First-principles data

HSE06 predicts that trigonal La3O2S (#164) has an atomic volume of 19.4 Å^3/atom.